At the r2SCAN+rVV10 level, Hg$_{2}$LiKBr$_{6}$ (R$\bar{3}$, rhombohedral) shows a m$_{e}$* of 0.53 m_0.
According to r2SCAN+rVV10, Ag$_{2}$CeTl$_{2}$Te$_{4}$ (C2/m, monoclinic) has a Tl-site V$_{zz}$ of -3.37 ×10²¹ V/m², a Tl-site field-gradient asymmetry parameter of 0.68, an Ag-site V$_{zz}$ of -1.21 ×10²¹ V/m² and an Ag-site field-gradient asymmetry parameter of 0.99.
According to DFT (r2SCAN), AlHfIr$_{2}$ (I4/mmm, tetragonal) has an unscreened Drude plasma energy of 5.32 eV, a minimum principal-axis bare plasma energy ħω_p,min of 1.33 eV, an energy of the lowest-lying plasmon of 20.11 eV, an opaque-surface solar absorptance α$_{sol}$ of 43 %, a visible light transmittance of a 10 nm film of 25 % and a bandwidth of hyperbolic dispersion of 1.83 eV.
According to DFT (r2SCAN), the 193Ir Mössbauer spectrum of IrBiAc$_{2}$O$_{8}$ (P$\bar{1}$, triclinic) has an Ir isomer shift δ (vs. Ir metal) of 0.32 mm/s.